Calculated properties

compound; space group; case; method; energy relative to the unstrained cell [meV/atom]; mean in-plane stress, positive in tension [GPa]
trigonal GaAlB2N4; P3m1; -1.5% biaxial strain in the (0001) plane; DFT (PBEsol); 7.189; -9.149